Simulation summary

Ag₃As₆InO₂₄PbZn₄ (C2), neutral Zn monovacancy, Zn-rich limit; DFT-r2SCAN; ΔEf 5.27 eV
As₂CaZn₂ (P3̄m1), neutral Ca monovacancy, Ca-rich limit; r2SCAN+rVV10; ΔEf 3.78 eV
CuNaTe (P6₃/mmc), neutral Cu monovacancy, Cu-rich limit; r2SCAN+rVV10; ΔEf -0.44 eV
Th3MnSi5 (Fdd2), neutral Mn vacancy, Mn-rich; DFT-r2SCAN; ΔEf 0.38 eV
Ga₃Pt₅ (Pbam), neutral Pt monovacancy, Pt-rich limit; DFT-r2SCAN; ΔEf 0.72 eV
ordered W₀.₅Mo₀.₅O₃ (P3), neutral O monovacancy, O-rich limit; DFT-r2SCAN; ΔEf 3.09 eV
Ca₂Mg₉Rh₄ (I4/mmm), neutral Rh monovacancy, Rh-rich limit; DFT-r2SCAN; ΔEf 0.44 eV
MgPt₈ (I4/mmm), neutral Pt monovacancy, Pt-rich limit; DFT-r2SCAN; ΔEf 0.91 eV
Cd2AlPaO6 (P21/c), neutral O vacancy, O-rich; DFT-r2SCAN; ΔEf 4.73 eV
Hf₂N₃Rb (I4/mmm), neutral N monovacancy, N-rich limit; DFT-r2SCAN; ΔEf 4.30 eV
GaSc₄Te₃ (P2/c), neutral Te monovacancy, Te-rich limit; DFT-r2SCAN; ΔEf 3.92 eV
Cu₂₁S₄₀Se₄W₁₁ (C2), neutral Cu monovacancy, Cu-rich limit; DFT-r2SCAN; ΔEf 1.36 eV
BiAl(BO3)2 (R-3c), neutral O vacancy, O-rich; DFT-r2SCAN; ΔEf 6.13 eV
BaPdPt₂ (R3̄m), neutral Pd monovacancy, Pd-rich limit; DFT-r2SCAN; ΔEf 0.63 eV
ordered Hg₀.₄₅Cd₀.₄₅Zn₀.₁Te₀.₂S₀.₈ (P2), neutral Cd monovacancy, Cd-rich limit; r2SCAN+rVV10; ΔEf 3.07 eV
Ba2AgSb (Fm-3m), neutral Ag vacancy, Ag-rich; r2SCAN+rVV10; ΔEf 0.13 eV